Calculated properties

- gaseous As4, name: tetraarsenic: binary-encounter-Bethe (BEB) theory on G0W0 levels//ωB97X-D3(BJ) (remark: not checked against measurements) electron-impact total ionization cross section (TICS) at 70 eV 17.2 Å², electron-impact total ionization cross section (TICS) at 100 eV 15.4 Å², electron-impact total ionization cross section (TICS) at 200 eV 10.9 Å², electron-impact total ionization cross section (TICS) at 500 eV 5.85 Å², electron-impact total ionization cross section (TICS) at 1000 eV 3.42 Å²
- Pt (platinum) (#225), [010] step on the (100) surface, no reconstruction, monolayer-high, from the (301) vicinal surface with 5.9 Å wide terraces: LDA on rescaled PBEsol geometries (remark: the same calculation in r2SCAN+rVV10 missed its lab check) step formation energy E_step per unit cell along the step 314 meV, formation energy per unit length of step edge 80.4 meV/Å
- loss of one H atom from adsorbed HCOOH to the Rh(211) surface, leaving HCOO* and H*, at a CH2CHCH2 precoverage of 2.8 per nm², 1.07 nm² surface supercell: optB88-vdW//rev-vdW-DF2 (remark: the same calculation in rev-vdW-DF2 missed its lab check on clean surfaces' barriers; any barrier to entering the layer is left out) ETS relative to the gas-phase reactant -0.40 eV
- Ru(10-10) whose terrace holds 1.1 F atoms per nm², etch step *RuO3 + *F → RuO3F(g) (the Ru is an adatom, and takes F from the terrace), surface unit cell of 0.92 nm²: transition-state theory on rev-vdW-DF2//r2SCAN+rVV10 (remark: not checked against measurements; its electronic state is in doubt; r2SCAN+rVV10's magnetism here may be an artefact; the products lie above the transition state) log k (k in s⁻¹) for barrier crossing from the initial state at 25 °C 7.7, log k (k in s⁻¹) for barrier crossing from the initial state at 250 °C 9.8, log k (k in s⁻¹) for barrier crossing from the initial state at 600 °C 11.0
- gas-phase dissociative ionization e⁻ + SnMe3(NiPr2) → SnMe3⁺ + NiPr2 + 2 e⁻: B2GP-PLYP-D3(BJ)//ωB97X-D3(BJ) (remark: not checked against measurements) thermodynamic threshold (T = 0 K) 9.01 eV
- Si(100)-(2×1):F with one F per dimer Si atom, one impact of a neutral 5 eV H atom, normal incidence, aim point 0.1 Å from the highest-lying Si, line–atom distances 0.59 Å (F, 1.5 Å above top) and 0.10 Å (Si, at top), 0 K slab: r2SCAN molecular dynamics (remark: not checked against measurements; one trajectory, not a mean) number of target bonds broken and not re-formed 0.00
- amorphous gallium zinc oxide with an atomic Ga:Zn ratio of 1:1, O atom (bonded to 1 Ga and 2 Zn; 3.11 Å from the defect) at interstitial H (charge -1; as a hydroxyl; nearest metals Zn at 2.4 Å, Ga at 2.5 Å, Ga at 2.6 Å, Zn at 2.6 Å and Ga at 2.9 Å): r²SCAN (remark: not checked against measurements; a learned potential made the glass; metals trap two of the electrons; without the cell's charged background, about 0.2 eV higher per unit of positive charge; with the core hole its sign may differ) O 1s binding energy shift without final-state effects, relative to the O average in the defect-free film -0.34 eV, O 1s binding energy shift without final-state effects, relative to the same atom in the absence of the defect -0.07 eV
- TiSi2 (titanium disilicide) (#63), vacancy-mediated Cr diffusion, substituting for Ti, with an Ti vacancy partner, cell setting a < c < b, rich conditions bounded by the elemental phases or by spontaneous vacancy formation, other compounds neglected: PBEsol on r2SCAN geometries (remark: the same calculation in r2SCAN missed its lab check; an upper bound; diffusion in real samples may be far faster) Q with thermal equilibrium vacancies (Ti-rich limit) 7.45 eV, Q with thermal equilibrium vacancies (Si-rich limit) 5.44 eV
- beta-Ga2O3 (C2/m), C on O's site next to a vacancy of O, on the O site with 3 Ga neighbours at a mean 1.91 Å and the O site with 4 Ga neighbours at a mean 2.01 Å, net spin 1 μB at charge +1 and 0 μB at charge 0, in a metastable form at charge 0: DD-r2SCAN (remark: one charge is never the lowest (negative U); the host also self-traps holes; from an extrapolated curve; such barriers missed their lab check, and real ones can be far lower) height of the crossing point above the initial-state minimum in the configuration coordinate diagram, hole capture at q = 0 1.62 eV
- clean (0001)-oriented α-Al2O3 surface, C atom (in C3H9OSi; bonded to 3 H and Si; one of 2 alike) of reacted SiMe3(OMe) (split into C3H9OSi (on Al and O) and CH3 (on Al)), areal coverage of 0.73 per square nanometer: r2SCAN ΔSCF on r2SCAN+rVV10 geometries (remark: not checked against measurements; other products may be lower) C 1s core-level shift vs. C bonded to 3 H and Si in gas-phase SiMe3(OMe) -0.40 eV
- Si–Si bond cleavage by water in the Si cluster model Si(OH)3-SiF3 in the aqueous phase, model with 3 extra explicit waters, reacting associatively in pure water: PBE0-D3(BJ)/SMD//B3LYP-D4 (remark: this method missed its lab check) ΔG‡(25 °C, largest rise from reactants or any earlier minimum) 58.8 kJ mol⁻¹, log₁₀(k_TST/s⁻¹) per bond (pure H₂O, 25 °C) 2.5
- amorphous In-Ga-Zn-O (In:Ga:Zn = 3:1:1), Ga atom (bonded to 5 O; to 6 O without the defect; 2.24 Å from the defect) at an O vacancy holding two H (charge +2; as one H on metal and a hydroxyl; the missing O was bonded to 1 In and 2 Ga; nearest metals Ga at 1.9 Å, Ga at 2.2 Å, In at 2.8 Å, In at 3.4 Å and In at 3.5 Å): r²SCAN (remark: not checked against measurements; a learned potential made the glass; without the cell's charged background, about 0.2 eV higher per unit of positive charge; with the core hole its sign may differ) Ga 1s binding energy shift without final-state effects, relative to the Ga average in the defect-free film 0.10 eV, Ga 1s binding energy shift without final-state effects, relative to the same atom in the absence of the defect 0.42 eV